Calculated properties

## Si(001) surface [C2/m], 12.5-Å-thick slab passivated with hydrogen
LDA results
electron affinity: 3.92 eV

## ordered ZnS0.2Se0.4Te0.4(010) surface [Cm], 6.1 Å slab
HISS results
remark: doubtful: the step to a band edge, which was taken from another method's bands, may not hold here
calculated E_g: 3.03 eV

## ordered MoSSe0.75Te0.25 [P1]
optPBE-vdW results
calculated width of the largest electronic gap close to E_F: 0.635 eV
calculated energy gap between occupied and unoccupied states: 0.635 eV

## BaAg2Bi2 [P4/nmm], (100) surface, 7.4 Å film
r2SCAN+SOC results
DOS near E_F (about ±0.2 eV): 0.444 states/eV per atom

## ErAgTe2(001) surface [P-42_1m], 9.4 Å slab
r2SCAN results
remark: doubtful: the cell isn't fully relaxed
E_surf: 0.49 J/m²

## YAgSe2(001) surface [P2_12_12_1], 13.6 Å slab
r2SCAN results
calculated E_g: 1.61 eV

## LaYAgCu, (110) slab, ~8 Å thick, outermost Ag replaced by Au
PBEsol results
mean NN distance: 2.927 Å
z_max − z_min of the atomic positions: 5.255 Å
shortest interatomic distance between a substituted site and the remainder of the film: 2.886 Å

## BaBF5 [Pmn2_1], substitutional Ge on the B site (GeB), substituted fraction x = 1/4
LDA results
M_tot per cell: 1 Bohr magnetons
largest on-site spin moment: 0.365 Bohr magnetons